Calculated properties

At the r²SCAN on HSE06 geometries level, the (P_Si + F_i) complex in α-quartz silicon dioxide [P3221] (charge +1, spin 1/2, about C1 symmetry, nucleus: O with 2 Si at 1.60 to 1.63 Å, 2.41 Å from the atom with the most spin) (remark: HSE06, which gave the structure, may spread the hole too far) shows a ¹⁷O quadrupole coupling constant of -4.88 MHz and a net unpaired spin inside the atomic Voronoi polyhedron of 0.023 electrons. According to r²SCAN on HSE06 geometries, V_O in monoclinic hafnium dioxide (charge -2, spin 1, on the O site with 4 Hf at a mean 2.20 Å, about C1 symmetry, nucleus: O with 4 Hf at 2.12 to 2.25 Å, 2.25 Å from the atom with the most spin) (remark: the ground state is unsure) has a ¹⁷O quadrupole coupling constant of -0.72 MHz and a net unpaired spin inside the atomic Voronoi polyhedron of 0.121 electrons.